Calculated properties

Pt migration by the interstitial mechanism in TaN in P-6m2 was studied in PBEsol on r2SCAN geometries (remark: not checked against measurements), where its energy of the true interstitial relative to the lowest-energy configuration, in which it occupies a host site equals 1.13 eV.